YRb2SbTe4 (P2/m) was studied in PBEsol, where its εs equals 22.3.